Calculated properties

compound  space group  case  functional  remark  result
ZnInGaO4  #160  chromium on the indium site, ordered structure, neutral charge state, 3 unpaired electrons, defect concentration 1×10²⁰ cm⁻³  PBEsol (partly with r2SCAN force constants) + T-matrix and Boltzmann transport  the same calculation in r2SCAN missed its lab check; leaves out scattering by the defect's spin or reorientation; the real, disordered material conducts heat much less well  mean phonon-defect scattering rate from the mass change alone (3 THz) 11 ns⁻¹
H-terminated Ge(100)-(2×1) (one H per dimer atom)  -  etch step (*Ge)GeH3 + *Ge-H → *Ge + *Ge + GeH4(g) (GeH4 leaving, with a neighbour's H; once the site has reacted with 2 H2), 1.28 nm² surface cell  RPBE//r2SCAN+rVV10  r2SCAN+rVV10 missed its lab check on barriers; may include the relief of strain in an etched pit  reverse barrier (from the adsorbed products) 0.67 eV
hydroxylated monoclinic HfO2(001), with 7.6 bridging OH per nm²  -  reaction O-H* + O-Mg(C5H5)* → (O)2Mg* + CpH (later ligand exchange; following O-H* + MgCp2 → O-Mg(C5H5)* + CpH; the grafted Mg is bonded to two O and one OH of the surface), 1.06 nm² cell  RPBE//r2SCAN+rVV10  not checked against measurements  reaction energy (to the separated products) 1.55 eV; reaction energy (to the separated products, at the best site found) 0.25 eV; reaction energy (to the adsorbed products, before desorption) 0.98 eV; desorption energy of the gaseous product 0.57 eV
gas-phase dissociative ionization e⁻ + Ni(OH)(dmap) → Ni(OH)⁺ + dmap + 2 e⁻  -  dmap: 1-dimethylamino-2-propoxo  B2GP-PLYP-D3(BJ)//ωB97X-D3(BJ)  not checked against measurements  thermochemical threshold energy at 0 K 13.11 eV
(CH3)3CNH2* → CH3C(CH2)(CH3)NH2* + H* on Rh(111) already carrying 3.0 × 10¹⁴ PF3/cm²  -  surface cell area 1.01 nm²  harmonic transition-state theory on RPBE//rev-vdW-DF2  may be too fast, as any rise to the separated fragments isn't counted  log10 of the forward rate constant in s⁻¹ (200 °C) -0.2; log10 of the forward rate constant in s⁻¹ (300 °C) 2.0; log10 of the forward rate constant in s⁻¹ (400 °C) 3.5
wurtzite GaN  P63mc  Ca on Ga's site, charge +1, spin 1, about Cs symmetry, nucleus: Ga with 4 N at 1.93 to 1.95 Å, 4.68 Å from the atom with the most spin, mean of 2 alike  HSE06  the isotropic part lacks core polarization  principal ⁶⁹Ga hyperfine value (smallest in size) -1.52 MHz; principal ⁶⁹Ga hyperfine value (middle in size) -5.99 MHz; principal ⁶⁹Ga hyperfine value (largest in size) -6.16 MHz
amorphous In-Ga-Zn oxide (In:Ga:Zn = 10:1:1)  -  O atom (bonded to 4 In; 3.33 Å from the defect) at an O vacancy holding one H (charge +1; as H on metal; the missing O was bonded to 3 In and 1 Ga; nearest metals Ga at 1.8 Å, In at 2.2 Å, In at 2.5 Å, In at 2.8 Å and In at 3.6 Å)  r2SCAN  not checked against measurements; a learned potential made the glass; the structure isn't a minimum in HSE06; without the cell's charged background, about 0.2 eV higher per unit of positive charge; with the core hole its sign may differ  initial-state O 1s binding-energy shift (relative to its element's mean in the defect-free film) 0.03 eV; initial-state O 1s binding-energy shift (relative to the same atom without the defect) 0.07 eV
a-SiCN:H (21 at.% H, Si46N32C26H28)  -  one CH4 molecule, at one cell's bottleneck, in a ring of 9 Si, 4 C and 5 N atoms, centred 1.18 Å from the nearest atom of the undisturbed glass, closest contact H to H 1.65 Å  r2SCAN+rVV10  not checked against measurements; the glass is a bond-switching model; for the intact gas, which may also react with the glass  barrier to permeation (highest point of the easiest path through the glass, relative to the free gas) 2.90 eV; barrier to diffusion (highest point of the easiest path through the glass, relative to the lowest site) 2.71 eV; zero-point correction to the barrier to permeation 0.17 eV
monolayer MoS2, after adsorbing 1.4 H per nm²  -  reaction H(g) → H(surface), 1.40 nm² cell  r2SCAN+rVV10  not checked against measurements  mean reaction energy (from zero up to this coverage) -1.04 eV
HfF4(100) slab with one more HfF4 unit  -  ligand transfer F* + Hacac → acac* + HF, which hands acac to the added Hf atom (originally bonded to 6 F), 1.52 nm² surface cell  HSE06-D3(BJ)//r2SCAN+rVV10  not checked against measurements  adsorption energy before reaction (negative if bound) -1.88 eV; reaction energy (from the separated reactants to the separated products) -0.88 eV; reaction energy (from the separated reactants to the adsorbed products, before desorption) -1.27 eV; desorption energy of the gaseous product 0.39 eV; reaction energy (from the separated reactants to the separated products, in the surface's lowest form found) -1.12 eV
ordered In0.5Al0.5P  #115  gold at an interstitial site, chemical potentials referenced to the elemental phases  HSE06  a lower state may be missing; not checked against measurements  formation energy with Fermi level in mid gap 2.19 eV; most stable charge with Fermi level in mid gap 1 e; formation energy with Fermi level at valence band top (charge +1) 1.06 eV; formation energy with Fermi level at valence band top (charge 0) 2.71 eV; formation energy with Fermi level at valence band top (charge -1) 4.42 eV
low-cristobalite SiO2(101) with 4.9 single silanol groups per square nanometre  -  reaction O-H* + SbI3 → O-SbI2* + HI (first ligand exchange), 1.63 nm² surface cell  RPBE//r2SCAN+rVV10  not checked against measurements  adsorption energy before reaction (negative if bound) 0.14 eV; reaction energy (from the separated reactants to the separated products) 1.02 eV; reaction energy (from the separated reactants to the separated products, at the best site found) 0.85 eV; reaction energy (from the separated reactants to the adsorbed products, before desorption) 1.04 eV; desorption energy of the gaseous product -0.01 eV
clean β-Ga2O3(010)  -  ordered monolayer of the thiol C8H18S (R-SH → RS* + H*, R = octyl, H* on a surface anion), 3-molecule cell, 4.37 molecules/nm²  r2SCAN+rVV10 on rev-vdW-DF2 geometries  this kind of calculation missed its lab check; such changes were mostly too negative  change in work function on coating (the step in the vacuum level, with no band bending) -1.39 eV
aqueous oxidation of the Si-H bond of Si-H on the dimer of a nine-atom cage cut from Si(100) and capped with H (a cluster model of silicon) by H2O2 with HCl  -  one-step oxidation mechanism, with 3 additional explicit waters, etchant as a preformed complex at 1 M  ωB97M-V/SMD//B3LYP-D4  this method missed its lab check; the change with temperature is unreliable; probably too high, as this functional overestimates saddles with a long O-O bond  Gibbs energy barrier at 80 °C (largest rise from the reactants or any minimum reached first) 144.1 kJ/mol; log10 of the Eyring rate per bond in s⁻¹ (80 °C, 1 mol/L of preassociated etchant) -8.5
amorphous In-Ga oxide (In:Ga = 2:1)  -  O atom (bonded to 3 In and 1 Ga at 1.95 to 2.36 Å), defect-free, quenched sample 7  r2SCAN  such values missed their lab check; a learned potential made the glass  quadrupole coupling C_Q of ¹⁷O 2.17 MHz; field-gradient asymmetry η 0.18
β-Si3N4(0001) functionalized with NH2 at 6.0/nm² and NH at 6.0/nm²  -  band of the twist of CH2 bonded to two C (mixed with the bend of NH bonded to two Si; the lower in wavenumber of 2 such; one mode per cell) at the reacting site after the step Ru(chd)(CO)3 → Ru(chd)(CO)2* + CO (chd = 1,3-cyclohexadiene), cell area 1.5 nm²  r2SCAN+rVV10  not checked against measurements; the product may have lower forms  infrared intensity (per cell, field normal to the surface) 2.0 km/mol
4H-SiC  -  nitrogen–oxygen complex (N_C–O_C), h-site C next to h-site C, N↑ − N↓ equivalent to 1 μB with defect charge +2 and 0 μB with defect charge +1, not the ground-state form but a metastable one at charge +1  r2SCAN  the pair isn't bound at some charges; such values missed their lab check  emission width at 0 K (electron capture at charge +2) 0.29 eV
gaseous Mo(NtBu)2(NH2)  -  name: amidobis(tert-butylimido)molybdenum  G0W0@ωB97X-D3(BJ)//ωB97X-D3(BJ)  not checked against measurements  binding energy of occupied level 19 (counted from the highest, with levels of like energy grouped) 22.2 eV; binding energy of occupied level 20 (counted from the highest, with levels of like energy grouped) 22.5 eV; binding energy of occupied level 21 (counted from the highest, with levels of like energy grouped) 25.7 eV; binding energy of occupied level 22 (counted from the highest, with levels of like energy grouped) 26.4 eV
amorphous In-Ga-Zn oxide (In:Ga:Zn = 1:4:1)  -  O atom (bonded to 1 In and 2 Ga; 2.94 Å from the defect) at interstitial H (charge +1; as a hydroxyl; nearest metals Ga at 2.5 Å, Ga at 2.5 Å, Ga at 2.8 Å, Ga at 2.8 Å and In at 3.0 Å)  LAK on r2SCAN geometries  such values missed their lab check; a learned potential made the glass  quadrupole coupling C_Q of ¹⁷O 4.34 MHz
aqueous cleavage of the Si-Si bond of SiF-Si across the dimer of a nine-atom cage cut from Si(100) and capped with H (a cluster model of silicon) by F⁻  -  associative pathway, 3 additional explicit waters, etchant concentration 1 mol/L  ωB97M-V/C-PCM//B3LYP-D4  this method missed its lab check; the change with temperature is unreliable  log10 of the Eyring rate per bond in s⁻¹ (80 °C, 1 mol/L of etchant) 6.5
scission of SiH3CH3* into CH3* and SiH3* on Si-terminated WSi2 (112) in its tetragonal form, precovered with 6.4 Br atoms per nm²  -  surface cell area 1.24 nm²  harmonic transition-state theory on rev-vdW-DF2  this method missed its lab check on clean surfaces' barriers; the surface itself rearranges; the layer has a lower arrangement that the search missed; the layer rearranges into a higher form than its reference, and a lower one may exist; only an estimate, as no saddle converged  log10 of the forward rate constant in s⁻¹ (200 °C) -15.7; log10 of the forward rate constant in s⁻¹ (300 °C) -11.2; log10 of the forward rate constant in s⁻¹ (400 °C) -8.1
amorphous In-Zn oxide (In:Zn = 1:3)  -  O atom (bonded to 2 In and 2 Zn; 3.23 Å from the defect) at an O vacancy (charge +2; the missing O was bonded to 2 In and 2 Zn; nearest metals Zn at 2.1 Å, Zn at 2.5 Å, In at 2.5 Å, Zn at 2.9 Å and In at 2.9 Å)  LAK on r2SCAN geometries  such values missed their lab check; a learned potential made the glass; includes a lasting rearrangement of the glass  quadrupole coupling C_Q of ¹⁷O 1.25 MHz
acid (H3O⁺) hydrolysis of the Ga–O bond of the Ga silicate cluster model Ga(OH)2(H2O)–OSi(OH)3 in water  -  3 additional explicit water molecules, 1 M etchant, hydrolysis  ωB97M-V/SMD//B3LYP-D4  this method missed its lab check; the change with temperature is unreliable; the metal has fewer neighbors than in many solids, so may react far more easily than its film; the metal may hold too few waters; ωB97M-V's barriers on metals are below measured ones; forms with a further bridge, which can be much lower, were left out  Gibbs energy barrier at 80 °C (largest rise from the reactants or any minimum reached first) 38.5 kJ/mol; log10 of the Eyring rate per bond in s⁻¹ (80 °C, 1 mol/L of etchant) 7.2
product complex of the gas-phase silylation Cu(hfac)(cod) + SiH4 → Cu(SiH3)(cod) + Hhfac  -  singlet; Hhfac: hexafluoroacetylacetone (enol), cod: 1,5-cyclooctadiene, hfac: hexafluoroacetylacetonate  r2SCAN-D4//ωB97X-D3(BJ)  not checked against measurements  enthalpy at 298 K relative to the separated reactants 81.3 kJ/mol